First-principles data

| compound | space group | system | theory | electron affinity [eV] |
|---|---|---|---|---|
| GaAl2P3 | P3m1 | (11-20) surface, 3.9 Å film | MS2 | 3.71 |